First-principles data

When the band of the Si-O stretch of OH bonded to Si (mixed with the motion of the slab's own bonds; the lower in wavenumber of 2 such; one mode per cell) at the reacting site before the step O-H* + (O)2Hf(C5H5)(NMe2)* → (O)3Hf(C5H5)* + HNMe2 (earlier: HfCp(NMe2)3 binds at O-H and loses NMe2 as HNMe2, then the grafted group loses NMe2 as HNMe2 to another O-H) on amorphous SiO2 with 4.1 OH per nm² (1.5 nm² cell) is calculated with PBEsol (remark: such values missed their lab check in r2SCAN+rVV10; one small patch, and a learned potential made the glass), the harmonic vibrational frequency is 899 cm^-1.
We ran r²SCAN+rVV10 on the band of the antisymmetric Hf-N stretch of N bonded to two C and Hf (mixed with the rock of CH3 bonded to C; one mode per cell) at the reacting site after the step Si-H* + Hf(NEtMe)4 → Si-Hf(NEtMe)3* + HNEtMe on Si(111), with one H on each top Si atom (1.2 nm² cell) (remark: the product may have lower forms) and found that its harmonic vibrational frequency is 582 cm^-1 and its vibrational wavenumber in the harmonic approximation with hydrogen exchanged for deuterium is 507 cm^-1.
We ran rev-vdW-DF2 on the band of the symmetric stretch of H bonded to B and Mo (mixed with the antisymmetric stretch of H bonded to B and Mo; the 2nd highest in wavenumber of 3 such; one mode per cell) at the reacting site after the step BH3 → BH2* + H* on clean Mo(110) (slab model with a cell area of 1.1 nm²) (remark: such values missed their lab check in r2SCAN+rVV10; the product may have lower forms) and found that its harmonic vibrational frequency is 2154 cm^-1.
When a complex of interstitial O and an interstitial H atom in ferroelectric orthorhombic HfO2 (charge -3, C1 symmetry, local vibrational mode: the 4th highest of 4, mostly of atoms other than the defect's H and O) is calculated with r²SCAN (remark: its lab check passed, but had no case like this; may lie within the host's longitudinal optical band), the harmonic frequency is 805 cm^-1 and the harmonic LVM frequency with the defect's ¹⁶O replaced by ¹⁸O is 802 cm^-1.
When the band of the Ga-N stretch of NH2 bonded to Ga (4 modes per cell) at the reacting site before the step N-H* + HfCl4 → N-HfCl3* + HCl on saturated GaN(10-10) with one Ga–NH2 bond per topmost Ga and one N–H bond per topmost N (slab model with a cell area of 1.0 nm²) is calculated with r²SCAN+rVV10, the ω_harm (intensity-weighted mean) is 602 cm^-1 and the vibrational wavenumber in the harmonic approximation with hydrogen exchanged for deuterium is 582 cm^-1.
We ran r²SCAN+rVV10 on the band of the rock of CH3 bonded to C (mixed with the C-C stretch of CH bonded to two C and Pt; the lower in wavenumber of 2 such; one mode per cell) at the reacting site after the step Pt(MeCp)Me3 → Pt(MeCp)Me2* + Me* on Ru(0001) with 0.25 ML of O in hcp hollows, (2×2) (slab model with a cell area of 1.0 nm²) (remark: such values missed their lab check in r2SCAN+rVV10; the product may have lower forms) and found that its harmonic vibrational frequency is 981 cm^-1 and its vibrational wavenumber in the harmonic approximation with hydrogen exchanged for deuterium is 773 cm^-1.
We ran rev-vdW-DF2 on the band of the symmetric N-H stretch of NH2 bonded to Al and Hf (one mode per cell) at the reacting site before the step N-H* + N-Hf(NH2)3* → (N)2Hf(NH2)2* + NH3 (earlier: HfCl4 binds at N-H and loses Cl as HCl, then NH3 replaces the grafted group's Cl with NH2, releasing HCl (three times)) on saturated AlN(10-10) with one Al–NH2 bond per topmost Al and one N–H bond per topmost N (slab model with a cell area of 0.9 nm²) and found that its harmonic vibrational frequency is 3320 cm^-1.
We ran r²SCAN+rVV10 on the band of the antisymmetric Si-C stretch of CH3 bonded to Si (mixed with the Al-O stretch of OH bonded to two Al; rock of CH3 bonded to Si; 2 modes per cell) at the reacting site before the step O-SiMe3* + TiCl4 → O-TiCl3* + SiMe3Cl (earlier: SiMe3(NMe2) binds at O-H and loses NMe2 as HNMe2) on hydroxylated α-Al2O3(0001), with 15.3 bridging OH per nm² (1.4 nm² cell) (remark: such values missed their lab check in r2SCAN+rVV10) and found that its ω_harm (intensity-weighted mean) is 666 cm^-1.